{"formula": "NbFePtPd", "sg": "I4̄m2", "case": "with the lattice vectors of VFePtPd", "xc": "PBEsol+DMFT", "maximum long-time d-shell magnetic moment in the paramagnetic phase [μB]": 1.665, "highest instantaneous on-site magnetic moment of the d electrons [μB]": 2.273, "mass enhancement m*/m": 2.858}
{"formula": "InAl₂Sb₃", "sg": "Pmn2₁", "xc": "PET-OMAD-S (machine-learned potential)", "formation energy [eV per atom]": -0.10}